Task: estimate the PET-MAD-S 1.6 (machine-learned potential) result for the (11-20) surface of SnSiGe2 (P3m1) (6.1 Å film, hydrogen-capped).
Answer: surface energy γ relative to the bulk crystal and gas-phase H$_{2}$ 0.381 J m⁻²

Q: What does LAK give for the (110) surface of zinc-blende SiGe (21.5 Å layer with hydrogen surface passivation) (remark: doubtful: it includes the strain energy of another functional's geometry)?
A: The surface energy γ relative to the bulk crystal and gas-phase H$_{2}$ is 0.171 J m⁻².

Task: estimate the PBE result for the (11-20) surface of SnSi$_{3}$ (R3m) (10.2 Å layer with hydrogen surface passivation).
Answer: surface energy γ relative to the bulk crystal and gas-phase H$_{2}$ 0.086 J m⁻²

Task: estimate the SevenNet-0 (machine-learned potential) result for the (100) surface of SnSi$_{2}$Ge$_{3}$ (I-4m2) (6.1 Å layer with hydrogen surface passivation).
Answer: surface energy γ relative to the bulk crystal and gas-phase H$_{2}$ 0.127 J m⁻²